At the r²SCAN+rVV10 level, TiAs2Te6 (C2/m) shows a density of electronic states at εF of 0.45 per eV per atom.
At the r²SCAN+rVV10 shifted to the HSE06 gap level, CeOI2 (R3m) shows a refractive index for 589 nm light polarised normal to the c axis of 2.47 and a refractive index along the c axis at 589 nm of 3.10.
At the r²SCAN+rVV10 level, Sn3GeSe4 (Pm) shows a B0 of 30 GPa.
At the r²SCAN level, Sr2Zn7 (R-3m) shows a width of the hyperbolic region of 0.00 eV and an average imaginary part of the interband relative permittivity (800–2500 nm) of 49.